Computed values

PBEsol predicts that the neutral V$_\text{Sn}$ defect in Rb$_{2}$Sn$_{2}$O$_{3}$ (R$\bar{3}$m, no. 166) (28-atom host supercell, chemical potentials taken from the elemental phases) (remark: doubtful: it includes the strain energy of another functional's geometry) has a defect formation energy of 3.84 eV.
r2SCAN gives the neutral Ti$_\text{Ta}$ defect in TiTa$_{2}$N$_{3}$ (I4/mmm, no. 139) (30-atom host supercell, chemical potentials taken from the elemental phases) (remark: doubtful: it includes the strain energy of another functional's geometry) a defect formation energy of -2.23 eV.